ordered In0.5Al0.5P (P-4m2), point defect Rh_In | hybrid DFT (HSE06) | distance from the Rh atom to its nearest neighbour, P (charge +2) 2.28 Å | displacement of the Rh atom from the lattice site (charge +2) 0.02 Å | distance from the Rh atom to its nearest neighbour, P (charge +1) 2.31 Å | displacement of the Rh atom from the lattice site (charge +1) 0.02 Å | distance from the Rh atom to its nearest neighbour, P (charge 0) 2.32 Å | displacement of the Rh atom from the lattice site (charge 0) 0.04 Å